Computed values

r2SCAN+rVV10 predicts that C10H10FN2O2V (C2/c) has a number of 2p electrons per carbon atom in filled states of 2.9, a centroid of the occupied C 2p PDOS (E_VBM = 0) of -4.21 eV, a number of 2p electrons per oxygen atom in filled states of 4.7, a centroid of the occupied O 2p PDOS (E_VBM = 0) of -1.29 eV, a number of 2p electrons per fluorine atom in filled states of 5.6 and a centroid of the occupied F 2p PDOS (E_VBM = 0) of -2.94 eV. r2SCAN gives SrPt3In6 (P2_1/m) a number of 5d electrons per platinum atom in filled states of 9.1, a DOS-weighted average of E − EF over occupied Pt 5d states of -3.36 eV, a number of 5s electrons per indium atom in filled states of 1.2, a DOS-weighted average of E − EF over occupied In 5s states of -5.62 eV, a number of 5p electrons per indium atom in filled states of 2.0 and a DOS-weighted average of E − EF over occupied In 5p states of -3.28 eV. r2SCAN+U predicts that Li4Ni2(HPO4)3(PO4) (P1) has a number of 2p electrons per oxygen atom in filled states of 5.1 and a centroid of the occupied O 2p PDOS (E_VBM = 0) of -3.01 eV. r2SCAN+rVV10 predicts that Pb(PF6)F (P-1) has a number of 2p electrons per fluorine atom in filled states of 5.5 and a centroid of the occupied F 2p PDOS (E_VBM = 0) of -3.03 eV. r2SCAN gives Na2ZnSnO4 (P2/m) a number of 2p electrons per oxygen atom in filled states of 5.2 and a centroid of the occupied O 2p PDOS (E_VBM = 0) of -2.54 eV. r2SCAN predicts that CaRhGaGe2 (I-4m2) has a number of 4d electrons per rhodium atom in filled states of 8.5, a DOS-weighted average of E − EF over occupied Rh 4d states of -2.46 eV, a number of 4s electrons per gallium atom in filled states of 1.0, a DOS-weighted average of E − EF over occupied Ga 4s states of -7.86 eV, a number of 4p electrons per gallium atom in filled states of 2.2 and a DOS-weighted average of E − EF over occupied Ga 4p states of -4.61 eV. r2SCAN gives FeCoSn4 (I422) a number of 3d electrons per iron atom in filled states of 6.8, a DOS-weighted average of E − EF over occupied Fe 3d states of -2.67 eV, a number of 3d electrons per cobalt atom in filled states of 7.9, a DOS-weighted average of E − EF over occupied Co 3d states of -2.20 eV, a number of 5s electrons per tin atom in filled states of 1.5 and a DOS-weighted average of E − EF over occupied Sn 5s states of -7.31 eV. r2SCAN gives Pt6Cu5Si (Immm) a number of 5d electrons per platinum atom in filled states of 9.1, a DOS-weighted average of E − EF over occupied Pt 5d states of -3.38 eV, a number of 3d electrons per copper atom in filled states of 9.7, a DOS-weighted average of E − EF over occupied Cu 3d states of -2.36 eV, a number of 3p electrons per silicon atom in filled states of 2.8 and a DOS-weighted average of E − EF over occupied Si 3p states of -5.55 eV. r2SCAN+U predicts that MnP4O11 (P-1) has a number of 3d electrons per manganese atom in filled states of 5.1, a centroid of the occupied Mn 3d PDOS (E_VBM = 0) of -1.81 eV, a number of 3p electrons per phosphorus atom in filled states of 1.0, a centroid of the occupied P 3p PDOS (E_VBM = 0) of -7.36 eV, a number of 2p electrons per oxygen atom in filled states of 4.8 and a centroid of the occupied O 2p PDOS (E_VBM = 0) of -4.79 eV. r2SCAN+rVV10 predicts that C6H10F6N2Si (P2/c) has a number of 2p electrons per nitrogen atom in filled states of 3.9, a centroid of the occupied N 2p PDOS (E_VBM = 0) of -7.21 eV, a number of 1s electrons per hydrogen atom in filled states of 0.5, a centroid of the occupied H 1s PDOS (E_VBM = 0) of -6.15 eV, a number of 3p electrons per silicon atom in filled states of 0.6 and a centroid of the occupied Si 3p PDOS (E_VBM = 0) of -5.47 eV. r2SCAN+rVV10 gives C17H13FO4S (P-1) a number of 2p electrons per carbon atom in filled states of 2.7, a centroid of the occupied C 2p PDOS (E_VBM = 0) of -5.93 eV, a number of 1s electrons per hydrogen atom in filled states of 0.7, a centroid of the occupied H 1s PDOS (E_VBM = 0) of -6.52 eV, a number of 2p electrons per oxygen atom in filled states of 4.3 and a centroid of the occupied O 2p PDOS (E_VBM = 0) of -5.29 eV. r2SCAN gives L21 Zr2TiAl a number of 4d electrons per zirconium atom in filled states of 3.1, a DOS-weighted average of E − EF over occupied Zr 4d states of -1.49 eV, a number of 3d electrons per titanium atom in filled states of 2.8, a DOS-weighted average of E − EF over occupied Ti 3d states of -1.05 eV, a number of 3p electrons per aluminum atom in filled states of 2.5 and a DOS-weighted average of E − EF over occupied Al 3p states of -2.16 eV. r2SCAN+rVV10 predicts that KTl2PaI8 (P2/m) has a number of 3p electrons per potassium atom in filled states of 6.0, a centroid of the occupied K 3p PDOS (E_VBM = 0) of -13.27 eV, a number of 6s electrons per thallium atom in filled states of 1.9, a centroid of the occupied Tl 6s PDOS (E_VBM = 0) of -4.10 eV, a number of 6p electrons per thallium atom in filled states of 1.0 and a number of 6d electrons per protactinium atom in filled states of 2.8. r2SCAN+rVV10 gives Ac4N2Se2S (C2/m) a number of 4p electrons per selenium atom in filled states of 4.6, a centroid of the occupied Se 4p PDOS (E_VBM = 0) of -1.83 eV, a number of 3p electrons per sulfur atom in filled states of 4.4 and a centroid of the occupied S 3p PDOS (E_VBM = 0) of -2.83 eV. r2SCAN+rVV10 predicts that NbHTeSe (R3m) has a number of 4d electrons per niobium atom in filled states of 4.2, a number of 1s electrons per hydrogen atom in filled states of 1.0, a centroid of the occupied H 1s PDOS (E_VBM = 0) of -5.74 eV, a number of 5s electrons per tellurium atom in filled states of 1.8, a centroid of the occupied Te 5s PDOS (E_VBM = 0) of -10.81 eV and a number of 5p electrons per tellurium atom in filled states of 4.1. r2SCAN gives Ca2La3Pt2 (C2/m) a number of 5d electrons per lanthanum atom in filled states of 2.3, a DOS-weighted average of E − EF over occupied La 5d states of -1.83 eV, a number of 4f electrons per lanthanum atom in filled states of 0.1, a DOS-weighted average of E − EF over occupied La 4f states of -2.35 eV, a number of 5d electrons per platinum atom in filled states of 9.0 and a DOS-weighted average of E − EF over occupied Pt 5d states of -3.56 eV. r2SCAN predicts that La3Ni2Rh2As4 (P-3m1) has a number of 5d electrons per lanthanum atom in filled states of 2.2, a number of 4f electrons per lanthanum atom in filled states of 0.2, a DOS-weighted average of E − EF over occupied La 4f states of -1.72 eV, a number of 3d electrons per nickel atom in filled states of 8.9, a DOS-weighted average of E − EF over occupied Ni 3d states of -1.57 eV and a number of 4d electrons per rhodium atom in filled states of 8.3. r2SCAN gives WMo2Fe (Cmmm) a number of 5d electrons per tungsten atom in filled states of 4.9, a DOS-weighted average of E − EF over occupied W 5d states of -3.17 eV, a number of 4d electrons per molybdenum atom in filled states of 5.3, a DOS-weighted average of E − EF over occupied Mo 4d states of -2.88 eV, a number of 3d electrons per iron atom in filled states of 6.6 and a DOS-weighted average of E − EF over occupied Fe 3d states of -2.81 eV. r2SCAN predicts that LaY2Cu2Al7 (R-3m) has a number of 5d electrons per lanthanum atom in filled states of 2.4, a DOS-weighted average of E − EF over occupied La 5d states of -2.29 eV, a number of 4f electrons per lanthanum atom in filled states of 0.2, a DOS-weighted average of E − EF over occupied La 4f states of -1.81 eV, a number of 4d electrons per yttrium atom in filled states of 2.2 and a DOS-weighted average of E − EF over occupied Y 4d states of -1.79 eV. r2SCAN predicts that BaZn2Hf2O7 (I4/mmm) has a number of 2p electrons per oxygen atom in filled states of 5.1 and a centroid of the occupied O 2p PDOS (E_VBM = 0) of -2.33 eV. r2SCAN+rVV10 predicts that C15H11NO2S (P-1) has a number of 2p electrons per carbon atom in filled states of 2.8, a centroid of the occupied C 2p PDOS (E_VBM = 0) of -4.60 eV, a number of 1s electrons per hydrogen atom in filled states of 0.7, a centroid of the occupied H 1s PDOS (E_VBM = 0) of -5.28 eV, a number of 2p electrons per oxygen atom in filled states of 4.6 and a centroid of the occupied O 2p PDOS (E_VBM = 0) of -3.47 eV. r2SCAN predicts that CrMn4Co10Ga5 (R-3m) has a number of 4s electrons per gallium atom in filled states of 1.2, a DOS-weighted average of E − EF over occupied Ga 4s states of -7.54 eV, a number of 4p electrons per gallium atom in filled states of 2.7 and a DOS-weighted average of E − EF over occupied Ga 4p states of -3.74 eV. r2SCAN gives CaAu3InAl (C2/c) a number of 5d electrons per gold atom in filled states of 9.7, a DOS-weighted average of E − EF over occupied Au 5d states of -5.00 eV, a number of 5s electrons per indium atom in filled states of 1.5, a DOS-weighted average of E − EF over occupied In 5s states of -5.27 eV, a number of 5p electrons per indium atom in filled states of 2.3 and a DOS-weighted average of E − EF over occupied In 5p states of -2.99 eV. r2SCAN+rVV10 predicts that BaSrPtZn (R3m) has a number of 5p electrons per barium atom in filled states of 6.0, a DOS-weighted average of E − EF over occupied Ba 5p states of -14.28 eV, a number of 5d electrons per platinum atom in filled states of 9.5, a DOS-weighted average of E − EF over occupied Pt 5d states of -3.17 eV, a number of 3d electrons per zinc atom in filled states of 10 and a DOS-weighted average of E − EF over occupied Zn 3d states of -7.53 eV.